First-principles data

UAgSb2 (space group P4/nmm, no. 129)
functional: PET-OMat-S (machine-learned potential)
c44: 42.62 GPa
Voigt-Reuss-Hill Poisson ratio ν_VRH: 0.275
polycrystalline longitudinal sound velocity: 3.443 km s⁻¹
transverse wave speed c_T in a polycrystalline solid: 1.918 km s⁻¹
θ_D from elastic constants: 219.1 K

Rh5Co (space group P4/mmm, no. 123)
functional: MACE-MPA-0 (machine-learned potential)
c44: 172.0 GPa
Voigt-Reuss-Hill Poisson ratio ν_VRH: 0.279
polycrystalline longitudinal sound velocity: 6.245 km s⁻¹
transverse wave speed c_T in a polycrystalline solid: 3.458 km s⁻¹
θ_D from elastic constants: 478.4 K

PuIn2 (space group P6/mmm, no. 191)
functional: SevenNet-l3i5 (machine-learned potential)
remark: not the ground state
c44: 11.12 GPa
Voigt-Reuss-Hill Poisson ratio ν_VRH: 0.449

Pd3Ni3GeSi5 (space group P4mm, no. 99)
functional: PET-OMat-S (machine-learned potential)
c44: 79.80 GPa
Voigt-Reuss-Hill Poisson ratio ν_VRH: 0.347

ZrTiCoIn (space group P4mm, no. 99)
functional: PET-OMat-S (machine-learned potential)
c44: 15.31 GPa
Voigt-Reuss-Hill Poisson ratio ν_VRH: 0.395
polycrystalline longitudinal sound velocity: 4.491 km s⁻¹
transverse wave speed c_T in a polycrystalline solid: 1.868 km s⁻¹
θ_D from elastic constants: 241.3 K

Sc2PdNi3Al2 (space group P3m1, no. 156)
functional: PET-OMat-S (machine-learned potential)
c44: 43.99 GPa
Voigt-Reuss-Hill Poisson ratio ν_VRH: 0.324
polycrystalline longitudinal sound velocity: 5.578 km s⁻¹
transverse wave speed c_T in a polycrystalline solid: 2.846 km s⁻¹
θ_D from elastic constants: 382.6 K

CoAgCu3 (space group R3m)
functional: EAM (force field)
c44: 25.53 GPa
Voigt-Reuss-Hill Poisson ratio ν_VRH: 0.384
polycrystalline longitudinal sound velocity: 4.230 km s⁻¹
transverse wave speed c_T in a polycrystalline solid: 1.837 km s⁻¹
θ_D from elastic constants: 262.1 K

La2Lu2In2O (space group I4/mmm, no. 139)
functional: MACE-MPA-0 (machine-learned potential)
c44: 20.37 GPa
Voigt-Reuss-Hill Poisson ratio ν_VRH: 0.286
polycrystalline longitudinal sound velocity: 3.498 km s⁻¹
transverse wave speed c_T in a polycrystalline solid: 1.916 km s⁻¹
θ_D from elastic constants: 214.0 K

Rb2CdGeO4 (space group I-4, no. 82)
functional: MACE-MPA-0 (machine-learned potential)
c44: 20.57 GPa
Voigt-Reuss-Hill Poisson ratio ν_VRH: 0.356
polycrystalline longitudinal sound velocity: 3.784 km s⁻¹
transverse wave speed c_T in a polycrystalline solid: 1.790 km s⁻¹
θ_D from elastic constants: 225.1 K

ordered LaIr2Ge0.5Sn1.5 (space group P-4m2, no. 115)
functional: PET-MAD-S 1.6 (machine-learned potential)
c44: 23.71 GPa
Voigt-Reuss-Hill Poisson ratio ν_VRH: 0.389
polycrystalline longitudinal sound velocity: 3.731 km s⁻¹
transverse wave speed c_T in a polycrystalline solid: 1.589 km s⁻¹
θ_D from elastic constants: 193.4 K

RbKCdTe (space group F-43m)
functional: HSE
c44: 9.57 GPa
Voigt-Reuss-Hill Poisson ratio ν_VRH: 0.258
polycrystalline longitudinal sound velocity: 2.512 km s⁻¹
transverse wave speed c_T in a polycrystalline solid: 1.435 km s⁻¹
θ_D from elastic constants: 139.3 K

SnZnSe2 (space group P3m1, no. 156)
functional: PET-OMAD-S+D3(BJ) (machine-learned potential)
c44: 10.84 GPa
Voigt-Reuss-Hill Poisson ratio ν_VRH: 0.307

W5Nb (space group P4/mmm, no. 123)
functional: PET-MAD-S 1.6 (machine-learned potential)
c44: 104.9 GPa
Voigt-Reuss-Hill Poisson ratio ν_VRH: 0.282
polycrystalline longitudinal sound velocity: 4.538 km s⁻¹
transverse wave speed c_T in a polycrystalline solid: 2.502 km s⁻¹
θ_D from elastic constants: 327.4 K

MgTi3Ru4 (space group R-3m, no. 166)
functional: SevenNet-0 (machine-learned potential)
c44: 49.64 GPa
Voigt-Reuss-Hill Poisson ratio ν_VRH: 0.378
polycrystalline longitudinal sound velocity: 5.401 km s⁻¹
transverse wave speed c_T in a polycrystalline solid: 2.393 km s⁻¹
θ_D from elastic constants: 326.8 K

InGaAlAs3 (space group I4mm, no. 107)
functional: PET-MAD-S 1.6 (machine-learned potential)
c44: 32.50 GPa
Voigt-Reuss-Hill Poisson ratio ν_VRH: 0.274
polycrystalline longitudinal sound velocity: 4.650 km s⁻¹
transverse wave speed c_T in a polycrystalline solid: 2.596 km s⁻¹
θ_D from elastic constants: 308.9 K

BeMn3Te4 (space group P-4m2, no. 115)
functional: SevenNet-0 (machine-learned potential)
remark: not the ground state
c44: 13.45 GPa
Voigt-Reuss-Hill Poisson ratio ν_VRH: 0.379
polycrystalline longitudinal sound velocity: 3.445 km s⁻¹
transverse wave speed c_T in a polycrystalline solid: 1.521 km s⁻¹
θ_D from elastic constants: 164.8 K

SrCu2GeO4 (space group P3221, no. 154)
functional: MACE-MPA-0+D3(BJ) (machine-learned potential)
c44: 39.31 GPa
Voigt-Reuss-Hill Poisson ratio ν_VRH: 0.301
polycrystalline longitudinal sound velocity: 4.604 km s⁻¹
transverse wave speed c_T in a polycrystalline solid: 2.458 km s⁻¹
θ_D from elastic constants: 349.1 K

CuNiAl (space group P3m1)
functional: EAM (force field)
c44: 29.78 GPa
Voigt-Reuss-Hill Poisson ratio ν_VRH: 0.322
polycrystalline longitudinal sound velocity: 4.212 km s⁻¹
transverse wave speed c_T in a polycrystalline solid: 2.156 km s⁻¹
θ_D from elastic constants: 305.5 K

Co4Pt5Zn (space group P4/mmm)
functional: PET-OMat-S (machine-learned potential)
c44: 98.44 GPa
Voigt-Reuss-Hill Poisson ratio ν_VRH: 0.290
polycrystalline longitudinal sound velocity: 4.332 km s⁻¹
transverse wave speed c_T in a polycrystalline solid: 2.357 km s⁻¹
θ_D from elastic constants: 327.1 K

Sc4RuCu2Zn (space group R-3m, no. 166)
functional: MACE-MPA-0 (machine-learned potential)
c44: 44.18 GPa
Voigt-Reuss-Hill Poisson ratio ν_VRH: 0.281
polycrystalline longitudinal sound velocity: 5.181 km s⁻¹
transverse wave speed c_T in a polycrystalline solid: 2.859 km s⁻¹
θ_D from elastic constants: 365.8 K

Bi2CN2O2 (space group P63/mmc, no. 194)
functional: MACE-MPA-0 (machine-learned potential)
c44: 18.72 GPa
Voigt-Reuss-Hill Poisson ratio ν_VRH: 0.388
polycrystalline longitudinal sound velocity: 4.442 km s⁻¹
transverse wave speed c_T in a polycrystalline solid: 1.903 km s⁻¹
θ_D from elastic constants: 254.7 K

Ti3Mo2Cu (space group P4/mmm, no. 123)
functional: EAM (force field)
c44: 87.21 GPa
Voigt-Reuss-Hill Poisson ratio ν_VRH: 0.300

Mn2FeSi (space group I4/mmm, no. 139)
functional: GGA-PBEsol
remark: doubtful
c44: 162.9 GPa
Voigt-Reuss-Hill Poisson ratio ν_VRH: 0.269
polycrystalline longitudinal sound velocity: 7.306 km s⁻¹
transverse wave speed c_T in a polycrystalline solid: 4.107 km s⁻¹
θ_D from elastic constants: 618.4 K

Ni2AgIn4 (space group R-3m)
functional: SevenNet-0 (machine-learned potential)
c44: 23.19 GPa
Voigt-Reuss-Hill Poisson ratio ν_VRH: 0.384
polycrystalline longitudinal sound velocity: 3.498 km s⁻¹
transverse wave speed c_T in a polycrystalline solid: 1.516 km s⁻¹
θ_D from elastic constants: 187.4 K